DFT results

1. amorphous InGaZnO4, In atom (bonded to 5 O; 3.65 Å from the defect) at interstitial H (charge +1; as a hydroxyl; nearest metals In at 2.6 Å, Ga at 2.7 Å, Zn at 2.7 Å, Zn at 2.8 Å and Ga at 3.0 Å): DFT-r2SCAN (remark: such values missed their lab check, which had only other elements; a learned potential made the glass; the sign means little, as η is near 1) quadrupole coupling C_Q of ¹¹⁵In 143 MHz, field-gradient asymmetry η 0.99
2. α-quartz SiO<sub>2</sub>(0001) with 9.7 nm⁻² geminal silanols, after Cl substitution of 9.7 nm⁻² OH, 1.44 nm^2 surface supercell: r2SCAN+rVV10 (remark: a rebuilt layer, which a real surface needn't reach) number of broken back bonds in the cell 1